Calculated properties

Within r2SCAN+rVV10, Cl5 Sb1 in P6₃/mmc, No. 194 is found to have a theoretical least direct gap with spin-orbit coupling of 1.92 eV.

Within r²SCAN, H1 Li1 O5 P1 Sn1 in P-1, No. 2 is found to have a theoretical least direct gap with spin-orbit coupling of 3.33 eV.

Cl12 H2 Pb5 in P-1, No. 2 was studied in r2SCAN+rVV10, where its theoretical least direct gap with spin-orbit coupling equals 3.31 eV.

Ga1 Te6 Th2 Tl3 in C2/m, No. 12 was studied in r2SCAN+rVV10, where its theoretical least direct gap with spin-orbit coupling equals 0.47 eV.

Al1 In1 Se1 Te3 Zn1 in P1, No. 1 was studied in r2SCAN+rVV10, where its theoretical least direct gap with spin-orbit coupling equals 1.51 eV.

Tl2RaO2 in R-3m was studied in r2SCAN+rVV10, where its theoretical least direct gap with spin-orbit coupling equals 1.65 eV.

Within r²SCAN, O11 Sn4 Sr4 in Pm, No. 6 is found to have a theoretical least direct gap with spin-orbit coupling of 1.00 eV.

Within r²SCAN, Bi1 O8 P2 Rb3 in P-3m1, No. 164 is found to have a theoretical least direct gap with spin-orbit coupling of 3.58 eV.